First-principles data

crystal; symmetry; case; method; remark; surface energy [J/m2]
(10-13) WTeSe surface; #186; -; r2SCAN+rVV10; may be polar; 0.9
(100) Zr3Ta8C7 surface; #12; -; r2SCAN; -; 2.4
Ba2WO3F4; Cc; (010) surface; r2SCAN+rVV10; -; 0.6
K3Na3LiAl3Ge2O12; P1; (1-10) surface; r2SCAN; perhaps lowered by a distortion; 0.9
NiCuGe2; Pmma; (102) surface, no spin; r2SCAN; -; 1.0
(0001) ordered BSe0.5S0.5 surface; #160; -; r2SCAN+rVV10; -; 0.2
(111) PaTaC2 surface; #62; -; r2SCAN; -; 2.5
SrAg2GeS4; Ama2; (111) surface; r2SCAN+rVV10; perhaps lowered by a distortion; 0.6